Within r²SCAN, the (102) surface of V6O11 (P-1) (ending in half a plane of O over half a plane of O and 2 O) is found to have an electron work function of 5.0 eV.
Within r²SCAN, a (10-10) slab of trigonal La9Al3O2 (P-3m1) (outermost layer LaAl, subsurface 2 La) is found to have an electron work function of 2.9 eV.
A (021) slab of orthorhombic Sr3Bi2O (Cmcm) (outermost layer O, subsurface Sr) was studied in r2SCAN+rVV10, where its electron work function equals 3.5 eV.
Within r²SCAN, a (001) slab of monoclinic ruthenium monosilicide (RuSi) (C2/m) (outermost layer Si, subsurface Ru) is found to have an electron work function of 5.2 eV.
Within r²SCAN, a (001) slab of orthorhombic Fe5Ga2B2 (Cmce) (outermost layer 2 Fe, subsurface B) is found to have an electron work function of 4.4 eV.
A (110) slab of tetragonal V8Ru (I4/mmm) (outermost layer V2Ru, subsurface 3 V) was studied in r²SCAN, where its electron work function equals 4.6 eV.
Within r²SCAN, the (110) surface of Ta5As4 (I4/m) (ending in TaAs over As) is found to have an electron work function of 4.0 eV.
The (100) surface of Ti3AlC4 (Pm-3m) (ending in TiAlC2 over Ti2C2) was studied in r²SCAN, where its electron work function equals 4.7 eV.
A (111) slab of monoclinic Sr3Ir2C (C2/c) (outermost layer Sr, subsurface Sr and Sr) was studied in r²SCAN, where its electron work function equals 2.3 eV.
Within r²SCAN, the (112) surface of CaRu2GeC (Cmcm) (ending in Ru over Ge) is found to have an electron work function of 4.0 eV.
Within r²SCAN, a (001) slab of orthorhombic CaRhIn (Pnma) (outermost layer Ca, subsurface Rh) is found to have an electron work function of 3.0 eV.
A (101) slab of tetragonal TiAu4 (I4/m) (outermost layer half a layer of Au, subsurface Ti) was studied in r²SCAN, where its electron work function equals 4.2 eV.